First-principles data

rokühnite (FeCl₂·2H₂O)
functional: r²SCAN+U+rVV10
hole effective mass m_h* at 2° from [001]: 8.2 m_0
hole effective mass at 2° from the normal to the bc plane: 36 m_0

GeSi (space group C2/m)
functional: r2SCAN meta-GGA
m*_h,b: 0.15 m_0
m_h* at 2° from [101]: 0.32 m_0
hole effective mass m_h* at 21° from [001]: 0.40 m_0

Ca₂YAgTe₄ (space group P2/m)
functional: r²SCAN+rVV10
m*_h,b: 0.26 m_0
m_h* at 6° from [101]: 0.79 m_0
m_h* at 6° from [101̄]: 3.8 m_0

KMnInF₆ (space group P3̄1c)
functional: r²SCAN+U
in-plane (ab) hole effective mass: 40 m_0

Te4O9 (space group R-3)
functional: r²SCAN+rVV10
in-plane (ab) hole effective mass: 2.2 m_0
hole mass parallel to the c-axis: 3.0 m_0

LiSbBr₄ (space group P2/m)
functional: r²SCAN+rVV10
m_h* at 12° from [101̄]: 0.45 m_0
m_h* at 14° from [101]: 1.7 m_0
m*_h,b: 2.6 m_0

Rb₂AgCrCl₆ (space group P3̄m1)
functional: r²SCAN+U+rVV10
in-plane (ab) hole effective mass: 9.0 m_0
hole mass parallel to the c-axis: 15 m_0

RhIrBr6 (space group C2)
functional: r²SCAN+rVV10
hole band mass in a direction inclined at 17° to [100]: 1.4 m_0
m*_h,b: 1.9 m_0
hole effective mass at 17° from the c* axis: 2.7 m_0

Na₂Ni(SeO₄)₂ (space group P1̄)
functional: r²SCAN+U
m_h* at 21° from [011̄]: 4.8 m_0
m_h* at 12° from [101]: 10 m_0
m_h* at 22° from [11̄1̄]: 19 m_0

ScOI (space group C2/m)
functional: r²SCAN+rVV10
m*_h,b: 0.28 m_0
hole effective mass m_h* at 2° from [001]: 3.6 m_0
hole effective mass at 2° from the normal to the bc plane: 35 m_0

Al₁₇O₂₁N₃ (space group P1)
functional: r2SCAN meta-GGA
hole effective mass at 7° from the c* axis: 5.9 m_0
hole effective mass at 40° from the b axis: 8.3 m_0
hole band mass in a direction inclined at 40° to [100]: 37 m_0

Na2Fe3F8 (space group C2/m)
functional: r²SCAN+U
m*_h,b: 22 m_0

RbCa(CO3)F (space group P-62m)
functional: r2SCAN meta-GGA
in-plane (ab) hole effective mass: 4.4 m_0

KEuI₃ (space group Cmcm)
functional: r²SCAN+rVV10
hole effective mass along the a axis: 22 m_0
hole mass parallel to the c-axis: 26 m_0

C₁₃H₁₉N₃O₂ (space group P2₁)
functional: r²SCAN+rVV10
m*_h,b: 13 m_0
hole effective mass along the a axis: 16 m_0

CaMg₃₀NiO₃₂ (space group P4/mmm)
functional: r²SCAN+U
in-plane (ab) hole effective mass: 33 m_0
hole mass parallel to the c-axis: 0.70 m_0

Hf(AsO₄)F (space group C2/m)
functional: r2SCAN meta-GGA
hole effective mass perpendicular to the ab plane: 3.4 m_0
hole effective mass along the a axis: 12 m_0
m*_h,b: 20 m_0

NaGdOSe (space group I4̄m2)
functional: r2SCAN meta-GGA
in-plane (ab) hole effective mass: 0.63 m_0

RbNiSbF₆ (space group P3)
functional: r²SCAN+U
in-plane (ab) hole effective mass: 4.3 m_0
hole mass parallel to the c-axis: 36 m_0

C6H8N2OS (space group P21/c)
functional: r²SCAN+rVV10
hole mass parallel to the c-axis: 3.0 m_0
m*_h,b: 8.7 m_0

C₆H₇ClN₂O₃ (space group P2₁/c)
functional: r²SCAN+rVV10
m*_h,b: 12 m_0
hole mass parallel to the c-axis: 38 m_0

Sr2LaTaO6 (space group P21/c)
functional: r2SCAN meta-GGA
m_h* at 23° from [101]: 3.8 m_0
m*_h,b: 6.3 m_0
m_h* at 12° from [101̄]: 10 m_0

C₂₀H₁₄OS (space group P2₁/m)
functional: r²SCAN+rVV10
m*_h,b: 1.9 m_0
hole effective mass at 8° from the normal to the bc plane: 5.9 m_0
hole effective mass m_h* at 8° from [001]: 8.3 m_0

CH7F5N4Zr (space group Pnma)
functional: r²SCAN+rVV10
hole effective mass along the a axis: 16 m_0

MgMnP₂O₇ (space group P2₁/c)
functional: r²SCAN+U
hole effective mass at 13° from the normal to the bc plane: 5.8 m_0
hole effective mass m_h* at 13° from [001]: 12 m_0

Cs₂HfI₅Cl (space group I4mm)
functional: r²SCAN+rVV10
in-plane (ab) hole effective mass: 1.4 m_0
hole mass parallel to the c-axis: 0.80 m_0

Li₅Mn₆O₁₂ (space group P1)
functional: r²SCAN+U
hole band mass in a direction inclined at 4° to [100]: 1.7 m_0
hole mass 8° off the (010) normal: 20 m_0
hole effective mass m_h* at 20° from [001]: 35 m_0

MgSn₂F₆ (space group P2₁/c)
functional: r2SCAN meta-GGA
hole effective mass at 2° from the c* axis: 1.5 m_0
m*_h,b: 7.7 m_0
hole band mass in a direction inclined at 2° to [100]: 13 m_0

ZrCl₂ (space group P1̄)
functional: r²SCAN+rVV10
m_h* at 14° from [011̄]: 2.2 m_0
m_h* at 13° from [011]: 2.6 m_0
m_h* normal to the bc plane: 40 m_0

Ca₂Bi₂Se₅ (space group P3̄m1)
functional: r²SCAN+rVV10
in-plane (ab) hole effective mass: 0.60 m_0
hole mass parallel to the c-axis: 2.0 m_0

BaMn₂V₂O₈ (space group I4₁/acd)
functional: r²SCAN+U
in-plane (ab) hole effective mass: 13 m_0
hole mass parallel to the c-axis: 7.7 m_0

KAgCoCl₆ (space group C2)
functional: r²SCAN+U+rVV10
m*_h,b: 4.5 m_0
hole effective mass along the a axis: 4.7 m_0